Calculated properties

With r²SCAN on HSE06 geometries, we obtain for substitutional Be on the Al site paired with substitutional Sc on the Al site in aluminum nitride (AlN) (q = 0, S = 1/2, approximately C1 symmetry) a total spin population on the Al atoms of 0.00 electrons, a total spin population on the Be atoms of 0.00 electrons, a total spin population on the N atoms of 0.99 electrons and a total spin population on the Sc atoms of 0.00 electrons.